Compound	System	Functional	Remark	Energy change per molecule on reaction of the gas with the uncoated surface (negative if energy is released) [eV]	SAM formation energy per area vs the unfunctionalized surface and gas-phase precursor (favorable when negative) [eV/nm²]	Surface work function prior to functionalisation [eV]
bare Cu(111) substrate	ordered monolayer of the carboxylic acid C12H22O2 (R-COOH → RCOO* + ½ H2, R = undec-10-enyl), 3.64 molecules per nm², 1 per cell	rev-vdW-DF2	not checked against measurements	-1.42	-5.2	5.07